With rigid-ion Morse (force field), we obtain for ZnMg3O4 (P-6m2) (+1.5% equibiaxial strain in (0001), other strain components zero) an energy relative to the unstrained cell of 4.812 meV/atom and a mean in-plane stress, positive in tension of 4.391 GPa.

With SevenNet-l3i5 (machine-learned potential), we obtain for GaV3O8 (Cm) (-3.6% strain along the [010] axis, no transverse cell relaxation) an energy relative to the unstrained cell of 11.96 meV/atom and a uniaxial stress, positive in tension of -9.286 GPa.

Calculations on calcium trisulfide (CaS3) (Aea2) ((001) plane strained biaxially by -0.75%) with r2SCAN meta-GGA yield an energy relative to the unstrained cell of 0.551 meV/atom and a mean in-plane stress, positive in tension of -0.524 GPa.

With PET-OMAD-S (machine-learned potential), we obtain for aluminum nitride (AlN) ((11-20) plane strained biaxially by -2.4%) an energy relative to the unstrained cell of 14.59 meV/atom and a mean in-plane stress, positive in tension of -9.065 GPa.

Calculations on Sn2HfS5Se (Cm) (-1.5% [001] uniaxial strain) with optB88-vdW yield an energy relative to the unstrained cell of 0.606 meV/atom and a uniaxial stress, positive in tension of -0.570 GPa.

With mBEEF, we obtain for beta-cristobalite SiO2 (I-42d) (+2% uniaxial strain along [110]) an energy relative to the unstrained cell of 0.859 meV/atom and a uniaxial stress, positive in tension of 1.161 GPa.

Calculations on H4PbNCl3 (R3) (+2.25% [1-100]/[0001] shear strain) with r2SCAN+SOC yield an energy relative to the unstrained cell of 0.312 meV/atom and a shear stress of 0.221 GPa.

With DFT-LDA, we obtain for Ba3Sb2O8 (R-3m) (+2.4% biaxial strain in the (0001) plane, other dimensions held) an energy relative to the unstrained cell of 7.873 meV/atom and a mean in-plane stress, positive in tension of 3.298 GPa.